Calculated properties

formula & case & theory & remark & log10 of the reaction rate per bond in 1/s from the Eyring equation at 80 °C with 1 M etchant & log10 of the reaction rate per bond in 1/s from the Eyring equation at 160 °C with 1 M etchant \\
\hline
H3PO4-promoted aqueous Si–Cl hydrolysis in Si(SiH3)3–Cl (a model cluster for Si after halogen etching) & 3 further explicit waters, etchant at 1 mol/L, associative path & r2SCAN-D4/SMD//B3LYP-D4 & this method missed its lab check; the change with temperature is unreliable & 4.7 & 4.5 \\